AgNi2Y2 (space group Cmmm), (010) surface | the study of adsorption in HSE06+D4 (starting from r2SCAN's structures) | adsorption energy of OH by HSE06+D4 -1.87 eV | adsorption energy of Cl by HSE06+D4 -2.70 eV | adsorption energy of Cl less that of OH by HSE06+D4 -0.83 eV
paramontroseite O2V (space group Pnma), (101) surface | the study of adsorption in HSE06+D4 (starting from r2SCAN's structures) | adsorption energy of OH by HSE06+D4 0.11 eV
MnO2 (space group I4/m), (110) surface | the study of adsorption in HSE06+D4 (starting from r2SCAN's structures) | adsorption energy of OH by HSE06+D4 1.69 eV
huntite-type B4Fe3LaO12, (01-12) surface | the study of adsorption in HSE06+D4 (starting from r2SCAN's structures) | adsorption energy of OH by HSE06+D4 1.41 eV
yuanjiangite (AuSn), (10-10) surface | the study of adsorption in HSE06+D4 (starting from r2SCAN's structures) | adsorption energy of OH by HSE06+D4 -0.05 eV | adsorption energy of O by HSE06+D4 1.32 eV | adsorption energy of O less that of OH by HSE06+D4 1.37 eV
CaP3Pd4 (space group P4/mmm), (102) surface | the study of adsorption in HSE06+D4 (starting from r2SCAN's structures) | adsorption energy of OH by HSE06+D4 -0.73 eV | adsorption energy of O by HSE06+D4 -1.28 eV | adsorption energy of O less that of OH by HSE06+D4 -0.55 eV
BO4V (space group I-4), (100) surface | the study of adsorption in HSE06+D4 (starting from r2SCAN's structures) | adsorption energy of OH by HSE06+D4 2.38 eV
SrZn11 (space group I41/amd), (210) surface | the study of adsorption in HSE06+D4 (starting from r2SCAN's structures) | adsorption energy of OH by HSE06+D4 -1.03 eV | adsorption energy of Cl by HSE06+D4 -1.91 eV | adsorption energy of Cl less that of OH by HSE06+D4 -0.88 eV
BaNb2O6 (space group Pbam), (010) surface | the study of adsorption in HSE06+D4 (starting from r2SCAN's structures) | adsorption energy of OH by HSE06+D4 2.096 eV
tetragonal BaTiO3 (space group P4mm), (100) surface, slab: large | the study of adsorption in HSE06+D4 (starting from r2SCAN's structures) | adsorption energy of OH by HSE06+D4 1.07 eV
Ca2PPt8 (space group Amm2), (151) surface | the study of adsorption in HSE06+D4 (starting from r2SCAN's structures) (remark: on one of two sides that nearly tie) | adsorption energy of OH by HSE06+D4 -0.51 eV
tetragonal MoO6Sr2Zn, (112) surface | the study of adsorption in HSE06+D4 (starting from r2SCAN's structures) | adsorption energy of OH by HSE06+D4 0.46 eV
O9ScV3 (space group C2/c), (100) surface, slab: large | the study of adsorption in HSE06+D4 (starting from r2SCAN's structures) | adsorption energy of OH by HSE06+D4 1.48 eV
Ba3Nb16O23 (space group Cmmm), (010) surface | the study of adsorption in HSE06+D4 (starting from r2SCAN's structures) | adsorption energy of OH by HSE06+D4 -0.52 eV
GdLa2O3 (space group P-3m1), (10-12) surface | the study of adsorption in HSE06+D4 (starting from r2SCAN's structures) | adsorption energy of OH by HSE06+D4 -2.15 eV
trigonal HfMo2O8 (space group P-3m1), (0001) surface | the study of adsorption in HSE06+D4 (starting from r2SCAN's structures) | adsorption energy of OH by HSE06+D4 2.69 eV
NiO8Te3Zn (space group C2), (111) surface | the study of adsorption in HSE06+D4 (starting from r2SCAN's structures) | adsorption energy of OH by HSE06+D4 1.57 eV
monoclinic InO4Ta, (010) surface | the study of adsorption in HSE06+D4 (starting from r2SCAN's structures) | adsorption energy of OH by HSE06+D4 2.095 eV
Nb2O5 (space group C2/m), (20-1) surface | the study of adsorption in HSE06+D4 (starting from r2SCAN's structures) | adsorption energy of OH by HSE06+D4 1.797 eV
orthorhombic perovskite KNbO3, (100) surface | the study of adsorption in HSE06+D4 (starting from r2SCAN's structures) | adsorption energy of OH by HSE06+D4 1.334 eV
CaTi(BO3)2 (space group R-3), (01-12) surface | the study of adsorption in HSE06+D4 (starting from r2SCAN's structures) | adsorption energy of OH by HSE06+D4 2.28 eV
In3Se4 (space group R-3m), (0001) surface | the study of adsorption in HSE06+D4 (starting from r2SCAN+rVV10's structures) | adsorption energy of OH by HSE06+D4 0.93 eV
orthorhombic Mo3O12Sc2, (010) surface | the study of adsorption in HSE06+D4 (starting from r2SCAN's structures) | adsorption energy of OH by HSE06+D4 2.65 eV
raspite-type O4PbW, (001) surface | the study of adsorption in HSE06+D4 (starting from r2SCAN's structures) | adsorption energy of OH by HSE06+D4 2.39 eV